DFT results

With ωB97M-V/C-PCM//B3LYP-D4 with no outer waters, we obtain for the aqueous half-reaction [Sb(OH)5(H2O)] + 2 H⁺ + 2 e⁻ ⇌ [Sb(OH)3] + 3 H2O (remark: the same calculation in ωB97M-V/SMD missed its lab check) a standard half-cell reduction potential versus SHE of 0.74 V.

With r2SCAN-D4/SMD//B3LYP-D4 with 12 explicit outer waters, we obtain for the aqueous half-reaction [Co(C3H4N2)(H2O)5]³⁺ + e⁻ ⇌ [Co(C3H4N2)(H2O)5]²⁺ (ligand, in any protonation state: pyrazole) (remark: the method's mean absolute error on like measurements is 0.30 V) a standard half-cell reduction potential versus SHE of 0.95 V.

With r2SCAN-D4/SMD//B3LYP-D4 with no outer waters and a literature proton hydration energy, we obtain for the aqueous half-reaction [Sn(H2O)6]⁴⁺ + 2 e⁻ ⇌ [Sn(H2O)5]²⁺ + H2O (remark: the same calculation in ωB97M-V/SMD missed its lab check; the method's mean absolute error on like measurements is 0.26 V) a standard half-cell reduction potential versus SHE of 1.32 V.

Calculations on the aqueous half-reaction [V(H2O)6]³⁺ + e⁻ ⇌ [V(H2O)6]²⁺ with ωB97M-V/C-PCM//B3LYP-D4 with no outer waters and a literature proton hydration energy (remark: the same calculation in ωB97M-V/SMD missed its lab check) yield a standard half-cell reduction potential versus SHE of 1.37 V.

With ωB97M-V/C-PCM//B3LYP-D4 with no outer waters and a literature proton hydration energy, we obtain for the aqueous half-reaction [IrCl5(H2O)]⁻ + e⁻ ⇌ [IrCl5(H2O)]²⁻ (remark: the same calculation in ωB97M-V/SMD missed its lab check) a standard half-cell reduction potential versus SHE of 1.62 V.

With ωB97M-V/SMD//B3LYP-D4 with 12 explicit outer waters, we obtain for the aqueous half-reaction [Co(OH)3(H2O)3] + e⁻ ⇌ [Co(OH)3(H2O)2]⁻ + H2O (remark: the method's mean absolute error on like measurements is 0.19 V) a standard half-cell reduction potential versus SHE of 0.85 V.

With ωB97M-V/C-PCM//B3LYP-D4 with no outer waters, we obtain for the aqueous half-reaction [MoO2Cl2(OH)]²⁻ + H2O + H⁺ + e⁻ ⇌ [MoCl2(OH)4]²⁻ (remark: the same calculation in ωB97M-V/SMD missed its lab check) a standard half-cell reduction potential versus SHE of -0.14 V.

With ωB97M-V/C-PCM//B3LYP-D4 with no outer waters, we obtain for the aqueous half-reaction [MoOF3(OH)2]²⁻ + H⁺ + e⁻ ⇌ [MoF3(OH)3]²⁻ (remark: the same calculation in ωB97M-V/SMD missed its lab check; a species may have a lower form) a standard half-cell reduction potential versus SHE of -0.33 V.

Calculations on the aqueous half-reaction [MoCl3(OH)2(H2O)]⁻ + H⁺ + e⁻ ⇌ [MoCl3(OH)(H2O)2]⁻ with ωB97M-V/C-PCM//B3LYP-D4 with no outer waters (remark: the same calculation in ωB97M-V/SMD missed its lab check) yield a standard half-cell reduction potential versus SHE of 0.05 V.

Calculations on the aqueous half-reaction [CuF(H2O)5]⁺ + e⁻ ⇌ [CuF(H2O)2] + 3 H2O with PBE0-D3(BJ)/SMD//B3LYP-D4 with no outer waters and a literature proton hydration energy (remark: the same calculation in ωB97M-V/SMD missed its lab check; the method's mean absolute error on like measurements is 0.38 V) yield a standard half-cell reduction potential versus SHE of 0.33 V.

Calculations on the aqueous half-reaction [MnCl3(H2O)3] + e⁻ ⇌ [MnCl3(H2O)2]⁻ + H2O with ωB97M-V/C-PCM//B3LYP-D4 with no outer waters and a literature proton hydration energy (remark: the same calculation in ωB97M-V/SMD missed its lab check) yield a standard half-cell reduction potential versus SHE of 1.65 V.

Calculations on the aqueous half-reaction [Cu(C2H3O2)(H2O)5]⁺ + e⁻ ⇌ [Cu(C2H3O2)(H2O)] + 4 H2O (ligand, in any protonation state: acetate) with ωB97M-V/C-PCM//B3LYP-D4 with no outer waters and a literature proton hydration energy (remark: the same calculation in ωB97M-V/SMD missed its lab check) yield a standard half-cell reduction potential versus SHE of 0.52 V.